V_O near the interfaces of SiO<sub>2</sub> on polar-terminated Al<sub>0.25</sub>Ga<sub>0.75</sub>N, depth 2.7 Å in a-SiO<sub>2</sub> from interface 2 with the N face (000-1) of Al<sub>0.25</sub>Ga<sub>0.75</sub>N, site with 2 Si neighbours
functional: DFT (r2SCAN)
remark: one site in one model; one charge is only metastable; includes a wider rearrangement of the stack; not converged with the cell's size; the same calculation in HSE06 missed its lab check
thermodynamic charge transition level ε(+2/+1) referenced to the Al<sub>0.25</sub>Ga<sub>0.75</sub>N valence band maximum: 3.72 eV